{"compound": "CH3 adsorbed on Si-terminated PtSi(011) (axes b < a < c) precovered with 3.8 CH2CHCH2 per nm²", "system": "A = 1.58 nm²", "method": "rev-vdW-DF2", "shortest C–Si bond length between adsorbate and surface [Å]": 1.90, "d_C–H of the adsorbed species [Å]": 1.10}
{"compound": "CH3CH2CH2C on the Mo/Si-terminated (110) surface of tetragonal MoSi2", "method": "rev-vdW-DF2", "shortest C–Si bond length between adsorbate and surface [Å]": 1.84, "shortest C–Mo bond length between adsorbate and surface [Å]": 2.46, "shortest H–Mo bond length between adsorbate and surface [Å]": 2.11, "longest C-C bond length in the adsorbate [Å]": 1.53}
{"compound": "CH3CN adsorbed on Si-terminated CoSi2(111) with 16.1 × 10¹⁴ atoms/cm² of predeposited Si", "system": "A = 1.12 nm²", "method": "rev-vdW-DF2", "shortest C–Si bond length between adsorbate and surface [Å]": 2.04, "shortest N–Si bond length between adsorbate and surface [Å]": 1.78, "d_C–H of the adsorbed species [Å]": 1.10, "d_C–C of the adsorbed species [Å]": 1.50, "d_C–N of the adsorbed species [Å]": 1.27}